DFT results

r2SCAN+rVV10 gives the band of the Si-O stretch of O bonded to Mo and Si (mixed with the rock of CH3 bonded to N; one mode per cell) at the reacting site after the step O-H* + Mo(NtBu)2(NMe2)2 → O-Mo(NtBu)2(NMe2)* + HNMe2 on α-cristobalite SiO2(101) with a single-silanol density of 4.9 nm⁻² (1.6 nm² surface cell) (remark: not checked against measurements; the product may have lower forms) an infrared intensity (per cell, field normal to the surface) of 290 km/mol.
r2SCAN+rVV10 predicts that the band of the antisymmetric N-H stretch of weakly hydrogen-bonded NH2 bonded to Si (mixed with the symmetric N-H stretch of hydrogen-bonded NH2 bonded to Si; one mode per cell) at the reacting site before the step N-H* + HfCl4 → N-HfCl3* + HCl on amorphous Si3N4 surface carrying 4.3 × 10¹⁴ NH2/cm² and 4.3 × 10¹⁴ NH/cm² (1.2 nm² surface cell) (remark: not checked against measurements; one small patch, and a learned potential made the glass) has an infrared intensity (per cell, field normal to the surface) of 2.8 km/mol.